DFT results

According to r²SCAN+rVV10, Na in an interstitial position in rhombohedral Bi$_{2}$Se$_{3}$ (R-3m, No. 166) has a Bader charge on Na for defect charge state q = +1 of 0.83 e.